Calculated properties

Calculations on tetragonal AlHfZn (I4mm) (on the lattice of MgHfZn) with GGA-PBEsol yield a basal-plane resistivity scaling figure of merit (ρ$_{0λ}$) of 11.16 10⁻¹⁶ Ω m² and a ρλ along the c-axis of 13.99 10⁻¹⁶ Ω m². Calculations on trigonal Ag$_{3}$Y$_{2}$Zr (P-3m1) with GGA-PBEsol yield a basal-plane resistivity scaling figure of merit (ρ$_{0λ}$) of 10.79 10⁻¹⁶ Ω m², a ρλ along the c-axis of 11.60 10⁻¹⁶ Ω m², a ν$_{VRH}$ of 0.386, a polycrystalline P-wave velocity of 3.905 km s⁻¹, a transverse elastic wave velocity in the polycrystal of 1.680 km s⁻¹ and an elastic-constant Debye temperature T$_{D}$ of 202.5 K. With r²SCAN, we obtain for tetragonal InSn (I4$_{1}$/amd) a basal-plane resistivity scaling figure of merit (ρ$_{0λ}$) of 7.994 10⁻¹⁶ Ω m² and a ρλ along the c-axis of 7.296 10⁻¹⁶ Ω m². Calculations on Ti2Ga (I4/mmm) with GGA-PBEsol yield a basal-plane resistivity scaling figure of merit (ρ$_{0λ}$) of 10.34 10⁻¹⁶ Ω m² and a ρλ along the c-axis of 39.65 10⁻¹⁶ Ω m². Calculations on hexagonal AgAl$_{2}$AuTi$_{2}$ (P-6m2) with GGA-PBEsol yield a basal-plane resistivity scaling figure of merit (ρ$_{0λ}$) of 28.63 10⁻¹⁶ Ω m², a ρλ along the c-axis of 4.806 10⁻¹⁶ Ω m², a ν$_{VRH}$ of 0.304, a polycrystalline P-wave velocity of 5.221 km s⁻¹, a transverse elastic wave velocity in the polycrystal of 2.772 km s⁻¹ and an elastic-constant Debye temperature T$_{D}$ of 365.7 K. With GGA-PBEsol, we obtain for trigonal Rh$_{2}$Sc$_{3}$ (P-3m1) a basal-plane resistivity scaling figure of merit (ρ$_{0λ}$) of 17.86 10⁻¹⁶ Ω m², a ρλ along the c-axis of 9.646 10⁻¹⁶ Ω m², a ν$_{VRH}$ of 0.363, a polycrystalline P-wave velocity of 5.103 km s⁻¹, a transverse elastic wave velocity in the polycrystal of 2.368 km s⁻¹ and an elastic-constant Debye temperature T$_{D}$ of 297.5 K. With r²SCAN, we obtain for Ni2CuAl (P4/mmm) a basal-plane resistivity scaling figure of merit (ρ$_{0λ}$) of 23.61 10⁻¹⁶ Ω m² and a ρλ along the c-axis of 12.70 10⁻¹⁶ Ω m². With r²SCAN, we obtain for rhombohedral CaCuZn$_{2}$ (R3m) a basal-plane resistivity scaling figure of merit (ρ$_{0λ}$) of 8.541 10⁻¹⁶ Ω m² and a ρλ along the c-axis of 21.22 10⁻¹⁶ Ω m².